Simulation summary

amorphous-phase InGaZnO4, In atom (with a share of the trapped electrons; neighbours O at 2.20, 2.25, 2.26 and 2.35 Å; nearest metal Zn at 2.76 Å; 1.75 Å from the defect) at an O vacancy (charge 0; the missing O was bonded to 1 In, 1 Ga and 1 Zn; nearest metals In at 1.8 Å, Zn at 1.9 Å, Ga at 2.3 Å, In at 2.9 Å and In at 3.5 Å) by r2SCAN (remark: such values missed their lab check, which had only other elements; a learned potential made the glass) => quadrupole coupling C_Q of ¹¹⁵In -235 MHz, field-gradient asymmetry η 0.31
the reaction Ir(cyclo[C(CHCH3)CHCHCHCH])(CO)2* → Ir(CO)2* + cyclo[C(CHCH3)CHCHCHCH]* on Ir(111) by harmonic transition-state theory on rev-vdW-DF2 (remark: this method missed its lab check on barriers) => log10 of the forward rate constant in s⁻¹ (200 °C) 6.6, log10 of the forward rate constant in s⁻¹ (300 °C) 7.7, log10 of the forward rate constant in s⁻¹ (400 °C) 8.5, log10 of the backward rate constant in s⁻¹ (300 °C, per site at unit coverages) 5.6
bare Mo(110), reaction InMe3 → InMe2* + Me* (InMe3 = trimethylindium) at a full inhibitor layer of butanethiol (bound by BuSH → C4H9S* + ½ H2; 5.9 per nm²), less one molecule per cell,, 1.54 nm² cell, gas at 10 Pa by transition-state theory on rev-vdW-DF2//r2SCAN+rVV10 (remark: not checked against measurements; from a constrained structure, not a true saddle; the inhibitors move aside, over an unknown barrier; the top may be a constrained point on the way into the layer; with estimated vibrations) => Arrhenius activation energy of the reaction from the adsorbed state (250 °C) 0.69 eV, log10 of the rate constant of the reaction from the adsorbed state in s⁻¹ (250 °C) 4.5, log10 of the reaction probability per collision (250 °C) -9.2
F⁻-assisted hydrolysis of the Si–N bond in the silicon nitride cluster model Si(OH)3-NH2 in aqueous solution, 3 further explicit waters, etchant at 1 mol/L, associative path by ωB97M-V/C-PCM//B3LYP-D4 (remark: this method missed its lab check; the change with temperature is unreliable; a lower path may exist; ωB97M-V's Si-N barriers are far below those from measured etch rates) => log10 of the Eyring rate per bond in s⁻¹ (80 °C, 1 mol/L of etchant) 2.9